DFT results

## adsorbed HBr on alpha-cristobalite SiO2(101), 4.9 single SiOH/nm², associative (non-dissociative) adsorption at 0.61 nm⁻²
CCSD(T)-corrected RPA+rSE//r2SCAN+rVV10 results
remark: not checked against measurements
E_ads (negative for stable adsorption): -0.28 eV

## monoclinic HfO2 (space group P2_1/c), point defect C(i), net magnetization 0 μB (q = +2), 1 μB (q = +1)
HISS + one-dimensional multiphonon theory with HSE06 coupling results
remark: from an extrapolated curve; other routes probably dominate; depends on where the coupling is taken; such values missed their lab check badly, and real capture can be far faster
direct nonradiative multiphonon electron capture cross section at T = 300 K, initial charge state +2: 1.4e-16 cm²

## gas-phase dissociation GaH2(OiPr) → GaH(OiPr) + H
CCSD(T)//ωB97X-D3(BJ) results
remark: not checked against measurements
D_0: 3.42 eV

## initially bare amorphous InGaZnO4, after adsorbing 3.4 H per nm², 1.16 nm² cell
r2SCAN+rVV10 results
remark: a rebuilt layer, which a real surface needn't reach; from a provisional projection; one patch of a glass that a learned potential made
average H–O ICOHP of added H bonded to 1 O: -8.89 eV
avg. H-O bond order from ICOBI, added H on 1 O: 0.72

## amorphous In-Ga-Zn-O (In:Ga:Zn = 1:3:6), O atom (bonded to 1 In, 1 Ga and 1 Zn at 1.87 to 2.20 Å), melt-quench model no. 2, without defects
LAK on r2SCAN geometries results
remark: such values missed their lab check; a learned potential made the glass
¹⁷O quadrupole coupling C_Q (eQV_zz/h): 3.94 MHz

## wurtzite AlN (space group P6_3mc), point defect Na(Al), lowest-energy structure taken separately for each charge
r2SCAN meta-GGA results
remark: not checked against measurements
lowest principal value of the defect elastic dipole, q = -2, Fermi energy at the valence-band maximum (expansion positive): -1.5 eV
middle eigenvalue of the elastic dipole tensor, charge state -2, EF at the valence band maximum (positive for lattice expansion): 21.9 eV
largest eigenvalue of the defect force-dipole tensor at charge -2, with the Fermi level at the valence band edge (positive when the defect expands the lattice): 21.9 eV

## barium-doped ZrO2 in the polar Pca2_1 phase, Ba on 3.12% of cation sites with compensating V_O on 1.56% of O sites, (111) film, in-plane biaxial strain +1%, a single quasi-random Zr31BaO63 configuration, best (lowest) unconstrained path found for reversing P in 32 f.u.
r2SCAN+rVV10 results
remark: not checked against measurements
switching barrier Eb: 44.8 meV per formula unit

## Ru(0001)-p(2×2)-O (θ = 1/4, hcp sites), C atom (bonded to 3 H and C; one of 3 alike) of intact adsorbed (2,4-dimethylpentadienyl)(ethylcyclopentadienyl)ruthenium, θ = 0.99 nm⁻²
r2SCAN ΔSCF on r2SCAN+rVV10 geometries results
remark: not checked against measurements; the hole is probably overscreened in this small cell
core-level C 1s binding-energy shift (relative to C bonded to 3 H and C in gaseous Ru(EtCp)(dmpd), 1.51 Å from its heavy neighbour, after adding the adsorbate-free surface's work function): -0.17 eV
final-state (screening) part of the C 1s shift (relative to C bonded to 3 H and C in gaseous Ru(EtCp)(dmpd), 1.51 Å from its heavy neighbour, after adding the adsorbate-free surface's work function): -1.65 eV